Computed values

| compound | space group | system | method | enthalpy of formation [eV per atom] |
|---|---|---|---|---|
| Pa2Ru2In intermetallic | P4/mbm, No. 127 | - | r2SCAN | -0.54 |
| sodium aluminum sulfide (NaAlS2) | I-42d, No. 122 | - | r2SCAN | -1.43 |
| scandium chromium rhodium boride (Sc2CrRh5B2) | P4/mbm, No. 127 | - | PBE | -0.69 |
| hafnium zirconium oxide (Hf2ZrO6) | Pmn21, No. 31 | - | r2SCAN | -3.74 |
| potassium rhodium oxide (KRh3O6) | P-31m, No. 162 | - | r2SCAN | -1.08 |
| strontium manganese bismuth oxide (Sr9Mn2Bi6O2) | P4mm, No. 99 | - | r2SCAN | -1.33 |
| NiIr4 | I4/mmm | - | r2SCAN | 0.02 |
| Ba3Cd4Zn6Al2 | I4/mmm | - | r2SCAN | -0.25 |
| lutetium gold selenide (LuAuSe2) | C2/m, No. 12 | - | r2SCAN+rVV10 | -1.21 |
| NaLi5(CO3)3 | C2, No. 5 | - | HSE06 | -1.93 |
| potassium lanthanum gold telluride (K2LaAuTe3) | P63/mmc, No. 194 | - | PBE | -1.15 |
| LiAlSi3O8 | C2, No. 5 | - | r2SCAN | -2.96 |
| lithium manganese fluoride (Li2MnF6) | P-3m1, No. 164 | - | r2SCAN | -2.93 |
| cesium rhenium fluoride (CsReF4) | I4/mcm, No. 140 | - | r2SCAN+rVV10 | -2.28 |
| PaNiSi | P-3m1 | - | r2SCAN | -0.71 |
| Fe2Ru(CN)6 | P-31m, No. 162 | spin polarisation off | r2SCAN | 0.38 |
| KCuSb2TeSe3 | Cmcm | - | r2SCAN+rVV10 | -0.43 |
| Bi2CuS3Cl | Cm, No. 8 | - | vdW-DF3-opt2 | -0.48 |
| Na2LaBiO4 | C2 | - | r2SCAN+rVV10 | -2.22 |
| magnesium iridium oxide (MgIrO3) | P-1, No. 2 | - | r2SCAN+rVV10 | -1.67 |
| lanthanum tin selenide (La3SnSe3) | I4/mmm, No. 139 | - | r2SCAN+rVV10 | -1.99 |
| La2Hg3Ga | P6/mmm | - | r2SCAN | -0.60 |
| rubidium nickel phosphide (Rb2NiP2) | Imma, No. 74 | - | r2SCAN | -0.47 |
| LuFeNi4 intermetallic | P-6m2, No. 187 | - | r2SCAN | -0.23 |